Computed values

compound  space group  functional  real permittivity ε′ at 633 nm  optical dielectric constant (imaginary part, 633 nm)
AcPd4Cd  F-43m  r2SCAN meta-GGA  3.4  28
BaAgSn2S4  Cmcm  r2SCAN+rVV10  11  3.9
Pd2PtAg  Cmmm  r2SCAN meta-GGA  -13  15
CaMg2Ag2  I4/mmm  r2SCAN meta-GGA  -18  6.0
Hf4GaC2P  P-6m2  r2SCAN meta-GGA  2.1  14
Sc3HfZn2  P4/mmm  r2SCAN meta-GGA  -0.33  15
IrCu5Ga2  Pbam  r2SCAN meta-GGA  -8.4  19
LaNiAl4  Pmma  r2SCAN meta-GGA  1.1  31
Mg8Ir2Cu  C2/m  r2SCAN meta-GGA  -6.7  18
Ca5Rh2Sn  I4/mcm  r2SCAN meta-GGA  0.46  16
Sr2Ag3In6  P-62m  r2SCAN meta-GGA  -7.9  22
Zr2Be17  R-3m  r2SCAN meta-GGA  0.66  19
MoFeSb  F-43m  r2SCAN meta-GGA  3.0  35
NiPt2In4  R-3m  r2SCAN meta-GGA  -10  17
CaLaSeS  R3m  r2SCAN+rVV10  2.3  2.2
La6N3SeS2  C2/m  r2SCAN meta-GGA  1.3  1.2
tungsten dioxydiiodide (WO2I2)  P4/mmm  r2SCAN+rVV10  -4.7  23
TaNbCr4  F-43m  r2SCAN meta-GGA  11  49
Nb2Pd8Pt  C2/m  r2SCAN meta-GGA  3.5  35
Pd3ZnB  Cc  r2SCAN meta-GGA  -0.72  15
Ta2MoPd  P4/mmm  r2SCAN meta-GGA  8.6  25
VIr  Cmmm  r2SCAN meta-GGA  12  39
Ba2Au7In  P-4m2  r2SCAN meta-GGA  -8.1  11
YScRuIn  P4mm  r2SCAN meta-GGA  -0.49  20
dicobalt carbide (Co2C)  Pnnm  r2SCAN meta-GGA  4.8  19
Pt6AuSn  P4/mmm  r2SCAN meta-GGA  -7.3  27
LaY2In9  P4/mmm  r2SCAN meta-GGA  -18  28
HfTaMnRu  P4mm  r2SCAN meta-GGA  18  27
NbPtCuZn  F-43m  r2SCAN meta-GGA  -4.6  25
SrZn3  Cmcm  r2SCAN meta-GGA  -5.4  14
Pt2ZnIn  I4/mmm  r2SCAN meta-GGA  -3.6  8.9
Y6SbTe3Se2  C2/m  r2SCAN+rVV10  -0.70  4.1